Computed values

Task: estimate the r2SCAN+U result for Ag₃CoF₆ in No. 71.
Answer: E_f -1.50 eV atom⁻¹

Task: estimate the r2SCAN+rVV10 result for gadolinium tritelluride in No. 63.
Answer: magnetic moment per atom 0.00 μ_B/atom

Q: What does r2SCAN+U shifted to the HSE06 gap give for MnCr₃(PO₄)₄ in No. 6?
A: The n∞ is 1.85, the electronic contribution to the dielectric constant is 3.44, the real refractive index (589 nm) is 1.90, the double refraction at long wavelengths is 0.094, the Δn at 589 nm is 0.108 and the Vd is 20.

Task: estimate the r2SCAN+rVV10 result for ErSc2In3Se6 in C2/m.
Answer: effective mass of electrons 0.98 mₑ

Task: estimate the r2SCAN+U result for K2FeF5·H2O in C2/c.
Answer: electron density-of-states effective mass 37 mₑ, CB effective density of states at 300 K 5.8e+21 cm⁻³, separation between the lowest conduction band and the next one of the same spin 0.05 eV, effective mass of holes 35 mₑ, hole DOS effective mass 17 mₑ and effective valence band density of states (300 K) 1.8e+21 cm⁻³

Task: estimate the DFT (r2SCAN) result for Y₃ScMg₆ in No. 11 (remark: metallic, and in good metals electrons carry most of the heat).
Answer: bulk modulus divided by modulus of rigidity 1.72, speed of sound (longitudinal) 5.15 km s⁻¹, shear wave velocity 2.95 km s⁻¹, mean sound speed 3.27 km s⁻¹, θD 330 K and κL,min 0.70 W/(m K)

Task: estimate the DFT (r2SCAN) result for YNi₂Al₂ in No. 129.
Answer: dNN(Ni–Al) 2.36 angstrom and dNN(Y–Ni) 3.11 angstrom

Q: What does DFT (r2SCAN) give for Sc₃ZrNi₂ in No. 26?
A: The ρλ figure of merit along the worst transport axis is 24.5 ×10⁻¹⁶ Ω m².

Task: estimate the DFT (r2SCAN) result for Au₂InAl₃ in No. 115.
Answer: shear modulus 36.5 GPa, elastic modulus 98.4 GPa, negative ratio of transverse to axial strain 0.35, volumetric mass density 8.41 g cm⁻³, inverse volume compressibility 107 GPa and universal anisotropy factor AU 0.28

Q: What does DFT (r2SCAN) give for HfFe₄Zn₈ in No. 139?
A: The DOS(EF) is 0.62 per eV per atom.

Task: estimate the r2SCAN shifted to the HSE06 gap result for Na₃Ag₃HgCl₈ in No. 166.
Answer: photon energy hν at the 1 per micron onset of direct absorption 4.24 eV, computed energy difference ΔE (absorption onset minus band gap) 0.82 eV, photon energy hν at the 10 per micron onset of direct absorption 5.09 eV, direct contribution to the absorption coefficient at 589 nm 0.00 per μm and limiting efficiency of a 0.5-micrometre-thick solar cell based on the direct absorption spectrum 0.2 %

Task: estimate the DFT (r2SCAN) result for YZn₄Ga₃ in No. 123.
Answer: ρλ figure of merit along the worst transport axis 24.1 ×10⁻¹⁶ Ω m²

Q: What does DFT (r2SCAN) give for Yb₃Cu₄Si₄ in No. 71?
A: The magnetic moment per atom is 0.08 μ_B/atom.

Task: estimate the DFT (r2SCAN) result for SrLa₂Au₂ in No. 127 (remark: elastically unstable).
Answer: volumetric mass density 8.36 g cm⁻³

Q: What does r2SCAN+U give for Sr2TaVO6 in I4/m?
A: The elastic constant C16 is -2.6 GPa.

Q: What does r2SCAN+rVV10 give for C₃₀H₂₄F₆N₈O₈S₂Zn in No. 2?
A: The E_f is -0.41 eV atom⁻¹.